DFT results

Task: estimate the r²SCAN+D3(BJ) result for GaB3N4 in No. 44 (under 4 GPa pressure).
Answer: calculated E_gap 1.48 eV

Task: estimate the r²SCAN result for Mo3IrPtAl3 in P3 (P3 order with 50% unlike pairs).
Answer: ρ_calc 10.45 g/cm3, average nearest-neighbor distance 2.520 angstrom, a-axis lattice constant 6.928 angstrom and length of lattice vector c 8.674 angstrom